r2SCAN meta-GGA run on monoclinic Ga3AlN3Sb (space group Cm) finished: D(E) averaged from about 0.2 eV below to about 0.2 eV above EF = 0.026 states/eV per atom